Computed values

When the reaction Si-H + H2 → Si-H + H2 of one molecule with one Si-H bond in a-SiN:H with 20 at.% H (Si₄₄N₆₂H₂₆ model) (for one typical Si–H bond of length 1.48 Å, with Si bound to 1 H and 3 N and the departing H bound to 1 Si) is calculated with r2SCAN on r2SCAN+rVV10 geometries (remark: barely checked against measurements; the glass is a bond-switching model; other bonds change too; probably about 0.2 eV too low, to judge by coupled cluster on molecules), the transition-state energy (relative to the free gas and the empty glass) is 2.63 eV and the activation barrier (from the molecule's lowest state beside the bond) is 2.57 eV. When the reaction Ru(EtCp)2 → C14H17Ru* + H* (by C-H scission; Ru(EtCp)2 = bis(ethylcyclopentadienyl)ruthenium) at a full inhibitor layer of 3-hexyne (bound by hexyne → C6H9* + ½ H2; 3.3 per nm²) on Mo (110), bare (A = 1.54 nm² per cell) is calculated with optB88-vdW//r2SCAN+rVV10 (remark: not checked against measurements; an unconfirmed saddle; the inhibitors move aside, over an unknown barrier), the transition-state energy (relative to the separated reactants) is 1.24 eV, the activation barrier (from the adsorbed state) is 2.22 eV and the shift of the transition-state energy by the inhibitor (inhibited less uninhibited surface, each at its best site) is 3.73 eV.